Simulation summary

Crystal & Symmetry & System & Theory & Remark & Work function [eV] \\
\hline
InSbSeTe2 & R3m & sheet, 3 layers & rVV10+SOC & doubtful: the k-mesh, or the interpolation on it, may be too coarse & 5.22 \\